DFT results

wurtzite Ga₀.₇₅Sc₀.₂₅N containing 16.7 at.% gadolinium relative to total cations, fully relaxed, single Ga₂₈Sc₁₂Gd₈N₄₈ SQS, single domain; HSE06 (remark: not checked against measurements); piezoelectric tensor component e33 2.02 C m⁻²; piezoelectric tensor component e31 -0.55 C m⁻²; piezoelectric tensor component e15 -0.26 C m⁻²; piezoelectric stress constant e31,f of a clamped thin film -1.75 C m⁻²
amorphous In-Ga oxide (In:Ga = 1:5), Ga atom (neighbours O at 1.85, 1.88, 1.92 and 2.00 Å; nearest metal Ga at 3.18 Å; 1.77 Å from the defect) at an O vacancy (charge +1; the missing O was bonded to 1 In and 2 Ga; nearest metals Ga at 1.8 Å, In at 2.0 Å, Ga at 2.5 Å, Ga at 3.4 Å and Ga at 3.5 Å); HSE06 on r²SCAN geometries (remark: a learned potential made the glass); s-projected atomic spin population (PAW sphere) 0.024 electrons; on-site p spin magnetisation within the PAW radius 0.018 electrons; n_d↑ − n_d↓ in the atom's PAW sphere 0.005 electrons
gaseous Me-amd, name: the neutral radical of the N,N'-dimethylacetamidinato ligand; r²SCAN-D4//ωB97X-D3(BJ) (remark: this method's mean absolute error is over its lab check's limit); electron affinity E(optimized neutral) − E(optimized anion) 1.57 eV
zinc-blende SiGe [F-43m], Ni on Si's site, an ordered alloy, net spin 1 μB at charge +1 and 2 μB at charge 0; DD-r²SCAN (remark: the same atoms are lower as another defect; the spin is unsure; such values missed their lab check); emission linewidth at 0 K for electron capture by the +1 charge state 0.07 eV
O-covered Mo(110) (0.50 ML, threefold sites, 2×1), C atom (bonded to 2 H, N and C) of intact adsorbed BuNH2, adsorption density 0.89 nm⁻²; RPBE ΔSCF on r²SCAN+rVV10 geometries (remark: its lab check passed, but had no case like this); C 1s core-level binding energy (CLBE, Fermi-level reference, aligned to one measured peak) 285.90 eV
diamond cubic silicon [Fd3̄m, No. 227], Tc in an interstitial position, charge -1, spin 1, about Td symmetry, nucleus: Si with 4 Si at 2.35 to 2.38 Å and 1 Tc at 2.72 Å, 2.72 Å from the atom with the most spin, mean of 6 alike; PBEsol on HSE06 geometries (remark: sensitive to the k-mesh); spin density integrated over the atom's Voronoi cell 0.018 electrons
wurtzite Al₀.₆₇Sc₀.₃₃N containing 8.33 at.% yttrium relative to total cations, (0001) film, equibiaxial strain +3%, one SQS realization (Al₂₈Sc₁₆Y₄N₄₈), single polarization domain; r2SCAN (remark: the same calculation in r2SCAN+rVV10 missed its lab check; functionals disagree widely); d33,f along the film normal 26.25 pm/V
polar orthorhombic (space group No. 29) ZrO₂ co-substituted with Al (6.25% of cation sites) and Gd (6.25% of cation sites) plus compensating O-site vacancies (3.12% of O sites), 0 GPa, Zr₂₈Al₂Gd₂O₆₂ quasirandom supercell, single configuration, single domain, 1-axis on the long axis, 3-axis on the polarization vector as defined from cubic fluorite; HSE06 (remark: not checked against measurements; a more distorted form of the stress-free polar phase is lower); elastic constant C11 266 GPa; elastic constant C22 362 GPa; elastic constant C33 347 GPa; elastic constant C23 119 GPa; elastic constant C13 82 GPa; elastic constant C12 111 GPa
non-crystalline HfO₂ carrying 6.7 OH per nm² of surface, Hf atom (in Cl2HHfO; bonded to O and 2 Cl, and to 2 O of the surface) of the adsorbed product of the step O-HfCl3* + H2O → O-HfCl2(OH)* + HCl (earlier: HfCl4 binds at O-H and loses Cl as HCl), adsorption density 0.84 nm⁻²; HSE06 ΔSCF on r²SCAN+rVV10 geometries (remark: its lab check passed, but had no case like this; one small patch, and a learned potential made the glass; the product may have lower forms; less sure for a transition metal in a compound); ΔBE(Hf 4f7/2) vs. the substrate peak 0.77 eV
perovskite CaTiO3 with 2 Zr for Ti in 8 formula units, one quasi-random cell, stress-free, space group P21, pseudocubic axes a ≤ b ≤ c; r²SCAN+rVV10 (remark: not checked against measurements; functionals give different space groups); lattice parameter a 3.854 Å; b-axis length 3.864 Å; lattice parameter c 3.870 Å; volume per formula unit 57.61 Å^3; average cation–anion–cation bond angle between linked octahedra 151.3 °; max(abs(α − 90°), abs(β − 90°), abs(γ − 90°)) 1.3 °
amorphous Si₃₆O₇₅H₆ cell representing SiO₂ with one OH per six silicon atoms, reaction Si-OH + NH3 → Si-NH2 + H2O of one molecule with one Si-OH bond, for cleavage of one typical Si–O bond of length 1.61 Å, Si center bound to 4 O, departing O bound to 1 H and 1 Si, Si–O–H angle 119°; transition-state theory on r²SCAN+rVV10 (remark: not checked against measurements; the glass is a bond-switching model; no tunnelling or back reaction); log10 prefactor (s⁻¹, incl. ZPE term, 900 °C) 13.5
O vacancy decorated with 2 H atoms near the amorphous Al₂O₃/amorphous SiO₂ interface, in the amorphous Al₂O₃, 1.2 Å away from interface 1; TASK (remark: one site in one model; a nearby site is lower; a lower state of another sort isn't counted; the same calculation in HSE06 missed its lab check); thermodynamic transition level ε(+2/0) relative to the valence band maximum of amorphous Al₂O₃ 2.23 eV
EI fragmentation AsO(OH) + e⁻ → [OH]⁺ + AsO + 2e⁻ (gas phase); r²SCAN-D4//ωB97X-D3(BJ) (remark: not checked against measurements); thermochemical threshold E_th(0 K) 16.89 eV
bare (100) face of TiN, reaction Ru(tmm)(CO)3 → Ru(tmm)(CO)2* + CO* (Ru(tmm)(CO)3 = tricarbonyl(trimethylenemethane)ruthenium) at a full inhibitor layer of thiophene (bound by thiophene → C4H3S* + ½ H2; 3.9 per nm²), less one molecule per cell,, A = 1.78 nm², P = 10 Pa; transition-state theory on r²SCAN+rVV10 (remark: not checked against measurements; no saddle was found; the product can fall back, so it assumes a further step that takes 1 s; the products lie above the transition state; with estimated vibrations); log10(net TOF / s⁻¹) at 150 °C, without competing reactions -13.9; log10(net TOF / s⁻¹) at 250 °C, without competing reactions -12.8; log10(net TOF / s⁻¹) at 350 °C, without competing reactions -12.9
germanium [P6₃/mmc, No. 194], Ti_Ge at the (0001) I3 (T2) stacking fault, q = 0, with respect to the same defect in the bulk; HSE06 on r²SCAN geometries (VASP) (remark: not checked against measurements); site energy ΔE in a hexagonal (ABA) stacking environment, 1.2 Å from the central plane of the planar defect 0.081 eV; site energy at 2.1 Å from the fault center (cubic stacking) 0.113 eV; site energy ΔE in a hexagonal (ABA) stacking environment, 5.3 Å from the central plane of the planar defect 0.065 eV
inward diffusion of N at the Rh(111) surface, the most weakly bound atom of an adsorbed layer of 5.3 N atoms/nm² (3 per cell), with the others left on the surface, from its most stable site up to 2.15 Å deep to that 2.15 to 4.3 Å deep; r²SCAN+rVV10 + harmonic transition-state theory on rescaled rev-vdW-DF2 geometries and vibrations (remark: not checked against measurements; the slab may have a lower magnetic state); lg(k/s⁻¹) at 200 °C -10.7; lg(k/s⁻¹) at 300 °C -6.5; lg(k/s⁻¹) at 400 °C -3.6
elementary step Mo(CO)₂* + * → Mo(CO)* + CO* on tetragonal MoSi₂(112) with Si termination; RPBE//rev-vdW-DF2; reaction barrier measured from the adsorbed reactant 1.51 eV
Ir [Fm-3m], free-standing 0.84 nm diameter [100] nanowire, 15 atoms per repeat; PBEsol on rescaled r²SCAN geometries (remark: this method missed its lab check on elements' work functions; the relaxation wasn't fully converged); work function 5.08 eV
wurtzite AlN containing 8.33 at.% scandium relative to total cations, (0001) epitaxial film, -3% biaxial strain, alloy modeled by one Al₄₄Sc₄N₄₈ SQS, polarization reversal of 48 formula units along the lowest path found without constraints; HSE06 on r²SCAN+rVV10 geometries; calculated energy gap (at the transition state) 5.08 eV
reaction AlH2(EtCp)* → AlH2* + (EtCp)* on Al/Ir-terminated IrAl(110); harmonic transition-state theory on RPBE//rev-vdW-DF2 (remark: a bond is so stretched that an adsorbate may be little more than its pieces; a pose with a barely broken bond is lower; the path may rise further; only an estimate, as no saddle converged); log10 k_f(200 °C) in s⁻¹ 11.6; log10 k_f(300 °C) in s⁻¹ 11.7; log10 k_f(400 °C) in s⁻¹ 11.8
3C-silicon carbide, Gd substituting for C; HSE06 (remark: a lower state may be missing; not checked against measurements); minimum stable charge state 0.00 e
Ar–V pair (neutral atoms, isolated), lowest state found, head-on (180° c.m. scattering), c.m. energies; scalar-relativistic CCSD(T) (remark: not checked against measurements); distance of closest approach at 1000 eV 0.4762 Å; distance of closest approach at 3000 eV 0.3141 Å
pristine CoSi₂(111) terminated by a complete Si–Co–Si triple layer, C atom (in CHO; bonded to H and O, and to Co of the surface) of reacted HCOOH (split into OH (on Si) and CHO (on Co and Si)), adsorption density 0.91 nm⁻²; r²SCAN on r²SCAN+rVV10 geometries (remark: other products may be lower); net Bader charge of the carbon atom in the ground state 0.48 e; atoms-in-molecules (AIM) charge on C with the core vacancy present and its charge counted -0.38 e; ΔN_Bader of the adsorbate (core-hole state minus ground state, overestimates charge transfer) 1.11
Ru (0001), bare, reaction Ru(EtCp)2 → C14H17Ru* + H* (by C-H scission; Ru(EtCp)2 = bis(ethylcyclopentadienyl)ruthenium) at a full inhibitor layer of trimethylamine (bound by NMe3 → C3H8N* + ½ H2; 3.2 per nm²), A = 1.57 nm², P = 10 Pa; transition-state theory on r²SCAN+rVV10 (remark: not checked against measurements; an unconfirmed saddle; with estimated vibrations); activation energy of the reaction from the adsorbed state, from the local Arrhenius slope at 250 °C 0.93 eV; log10 of the prefactor of the reaction from the adsorbed state in s⁻¹ at 250 °C 12.8; log10 of the rate constant from the adsorbed state in s⁻¹ at 250 °C 3.8; decadic logarithm of the reverse reaction rate constant, k in s⁻¹, at 250 °C 6.1; log10 of the reaction probability at 250 °C -7.5
4H-SiC (P63mc) with P on 1.56% of the Si sites (7.6×10²⁰ cm⁻³), periodic array of neutral dopants, site beside 4 C (quasi-cubic), at the undoped r2SCAN lattice, site symmetry 3m, no spin-orbit coupling; TASK on r²SCAN geometries (remark: the same calculation in HSE06 missed its lab check; another form is close in energy, and other methods may prefer it); m*_e,opt of the undoped host in the RBA at matched carrier density 0.407 m0; bare plasma frequency ω_p of the pristine host under rigid-band n-type doping to the same carrier density 1.60 eV
a-InGaZnO₄ at a low density of 5.53 g/cm³, In atom (bonded to 4 O; to 5 O without the defect; 2.59 Å from the defect) at an O vacancy holding two H (charge +2; as one H on metal and a hydroxyl; the missing O was bonded to 3 In and 1 Ga; nearest metals Ga at 1.9 Å, In at 2.3 Å, In at 2.4 Å, In at 2.6 Å and In at 3.5 Å); LAK on r²SCAN geometries (remark: such values missed their lab check, which had only other elements; a learned potential made the glass; includes a lasting rearrangement of the glass); ¹¹⁵In C_Q -239 MHz
freestanding Hf₀.₅Zr₀.₅O₂ membrane with (110) faces and 3 cation layers, derived from the tetragonal P42/nmc polymorph, indexing cell: 3.6 × 3.6 × 5.2 Å, cation order: alternating Hf/Zr planes, adsorbates: none; r²SCAN+rVV10 (remark: not checked against measurements; the film left that phase as it relaxed, and what it became depends on the search); effective coordination number (ECN) in cation layer 1 from the surface, top and bottom averaged 4.7; effective coordination number (ECN) in cation layer 2 from the surface, top and bottom averaged 5.5
the Al vacancy on Al/Cu-terminated C2/m CuAl(100), ideal cut, lowest-energy termination, cell with β = 125°; r²SCAN + transition-state theory with r²SCAN vibrations (remark: this method missed its lab check on pure metals' adatoms; its lowest form is Al vacancy plus Cu vacancy plus Cu adatom; this ideal face wouldn't be stable in equilibrium); base-10 logarithm of the defect diffusion coefficient (cm²/s) parallel to [01̄0] at 300 °C -10.1; log10 of the mass-transfer surface diffusivity δ_s·D_s in cm^3/s along [01̄0] at 100 °C, stoichiometric composition -32.4; log10 of the mass-transfer surface diffusivity δ_s·D_s in cm^3/s along [01̄0] at 300 °C, stoichiometric composition -24.3; log10 of the mass-transfer surface diffusivity δ_s·D_s in cm^3/s along [01̄0] at 400 °C, stoichiometric composition -22.1
L12 zirconium trialuminide, r2SCAN-relaxed structure; PBEsol + Boltzmann transport with a constant mean free path (remark: the same calculation in r2SCAN missed its lab check); low-field ordinary Hall constant at 295 K (positive if hole-like) -2.42 ×10⁻¹⁰ m³/C
sapphire (alumina), C in an interstitial position, total magnetic moment 0 μB for q = +4 and 1 μB for q = +3, metastable configuration at q = +4; HSE06 (remark: the same atoms are lower as another defect; an unsure charge correction; such values missed their lab check); Franck–Condon shift d_FC in charge state +4, from the geometry of charge state +3 2.08 eV; S (q = +4, from the q = +3 geometry) 28; effective phonon energy ħΩ in charge state +4, along the +4/+3 configuration coordinate 69 meV; Franck–Condon shift d_FC in charge state +3, from the geometry of charge state +4 2.34 eV; S (q = +3, from the q = +4 geometry) 29; effective phonon energy ħΩ in charge state +3, along the +4/+3 configuration coordinate 78 meV
α-quartz silica, B-C pair (B_Si–C_O), charge -1, spin 1, about C1 symmetry, nucleus: C with 1 B at 1.59 Å and 1 Si at 1.78 Å, part of the defect and with the most spin; HSE06; ¹³C Fermi contact term a 82.8 MHz; b(¹³C) (where A∥ = a + 2b) -36.8 MHz; spin density integrated over the atom's Voronoi cell 1.667 electrons; s-projected spin magnetization within the atom's PAW sphere 0.052 electrons; spin-up minus spin-down p occupation in the atom's PAW sphere 0.795 electrons
the reactant complex of the gas-phase oxidative addition Rh(acac) + HCl → RhH(acac)Cl, triplet; acac: acetylacetonate; r²SCAN-D4//ωB97X-D3(BJ) (remark: not checked against measurements; a ground state's spin is unsure); enthalpy at 298 K with respect to the infinitely separated reactants -68.3 kJ mol⁻¹